DFT results

trigonal IrPt₂Al₂ (space group P3̄m1), at 20 GPa
functional: r2SCAN+rVV10
average DOS within approximately ±0.2 eV of the Fermi level: 0.203 states/eV per atom

Pt2As (space group Immm), on the lattice of Ni2As
functional: DFT (PBEsol)
average DOS within approximately ±0.2 eV of the Fermi level: 0.348 states/eV per atom
avg. Fermi velocity vF: 8.000 10⁵ m/s
direction-averaged Drude plasma frequency: 7.245 eV
direction-averaged ρλ: 8.469 10⁻¹⁶ Ω m²

tetragonal BaRu₂C₂ (space group I4/mmm), on the lattice of BaFe2C2
functional: AM05
average DOS within approximately ±0.2 eV of the Fermi level: 0.665 states/eV per atom

hexagonal Mo₄ZnSiC₂ (space group P6̄m2), on the lattice of Mo4ZnGaC2
functional: optB88-vdW
remark: doubtful: the average over energy may be far from the value at the Fermi level itself, and can even change the other way
average DOS within approximately ±0.2 eV of the Fermi level: 0.498 states/eV per atom

rhombohedral ordered In₀.₅Ga₀.₅P₀.₅Sb₀.₅ (space group R3m)
functional: HISS
average DOS within approximately ±0.2 eV of the Fermi level: 0.027 states/eV per atom

monoclinic InAlSe₂Te (space group Cm), +1.6% biaxial strain in the (001) plane, other dimensions held
functional: TM
average DOS within approximately ±0.2 eV of the Fermi level: 0.049 states/eV per atom

Ba2SrMg (space group P4/mmm), on the lattice of Ba2SrZn
functional: WC
average DOS within approximately ±0.2 eV of the Fermi level: 1.265 states/eV per atom

tetragonal ruthenium dioxide (space group P4₂/mnm), +3% biaxial strain in the (110) plane, other dimensions held
functional: rSCAN
average DOS within approximately ±0.2 eV of the Fermi level: 0.557 states/eV per atom

hexagonal Al₂Ge (space group P6₃/mmc)
functional: SCAN+rVV10
average DOS within approximately ±0.2 eV of the Fermi level: 0.203 states/eV per atom

BaPt3B2 (space group P6/mmm), on the lattice of BaRh3B2
functional: DFT-LDA
average DOS within approximately ±0.2 eV of the Fermi level: 0.534 states/eV per atom

trigonal WTi₂S₅Te (space group P3m1), on the lattice of WMo2S5Te
functional: DFT-LDA
average DOS within approximately ±0.2 eV of the Fermi level: 0.600 states/eV per atom
degree of spin polarisation around EF: 13.08 %
maximum atom-resolved spin moment: 0.220 μ_B

hexagonal Sc₂WB₆ (space group P6/mmm)
functional: rSCAN
average DOS within approximately ±0.2 eV of the Fermi level: 0.117 states/eV per atom

tetragonal LaRu₂SiAs (space group I4mm), at 4 GPa
functional: rev-vdW-DF2
average DOS within approximately ±0.2 eV of the Fermi level: 0.425 states/eV per atom

orthorhombic TiWPtAl₃ (space group Amm2), -1% uniaxial strain along [010]
functional: AM05
average DOS within approximately ±0.2 eV of the Fermi level: 0.335 states/eV per atom

orthorhombic Ru₄Al₃Sn (space group Pmmm)
functional: SCAN+rVV10
average DOS within approximately ±0.2 eV of the Fermi level: 0.686 states/eV per atom

hexagonal Ca₂AuCuP₂ (space group P6̄m2), -1% biaxial strain in the (10-10) plane
functional: r2SCAN meta-GGA
average DOS within approximately ±0.2 eV of the Fermi level: 0.170 states/eV per atom
E_strain: 1.729 meV per atom
avg. in-plane stress (+ = tension): -1.456 GPa

tetragonal LaAl₄ (space group I4/mmm), on the lattice of SrAl4
functional: WC
average DOS within approximately ±0.2 eV of the Fermi level: 0.543 states/eV per atom

orthorhombic La₂Sc₃P₄As (space group Imm2)
functional: DFT (PBEsol)
average DOS within approximately ±0.2 eV of the Fermi level: 0.141 states/eV per atom

NiAs-type SnCu, +2.4% biaxial strain in the (10-10) plane, other dimensions held
functional: DFT (PBEsol)
average DOS within approximately ±0.2 eV of the Fermi level: 0.343 states/eV per atom
avg. Fermi velocity vF: 11.38 10⁵ m/s
E_strain: 12.92 meV per atom
avg. in-plane stress (+ = tension): 4.442 GPa

hexagonal MoRh₅ (space group P6̄2m)
functional: DFT-LDA
average DOS within approximately ±0.2 eV of the Fermi level: 1.089 states/eV per atom

TiNbGe (space group I4/mmm), on the lattice of TiVGe
functional: WC
average DOS within approximately ±0.2 eV of the Fermi level: 0.470 states/eV per atom

tetragonal TaRu₄Al₃ (space group P4/mmm)
functional: DFT (PBEsol)
average DOS within approximately ±0.2 eV of the Fermi level: 0.553 states/eV per atom
Voigt–Reuss–Hill shear modulus: 120.4 GPa
VRH Young's modulus: 309.1 GPa
single-crystal elastic constant C11: 407.9 GPa
single-crystal elastic constant C12: 143.8 GPa
single-crystal elastic constant C13: 160.1 GPa

LaScCu2 (space group Fm-3m)
functional: TPSS
average DOS within approximately ±0.2 eV of the Fermi level: 0.948 states/eV per atom

orthorhombic ZrSi₃CGe₃ (space group Amm2)
functional: DFT (PBEsol)
remark: doubtful
average DOS within approximately ±0.2 eV of the Fermi level: 0.384 states/eV per atom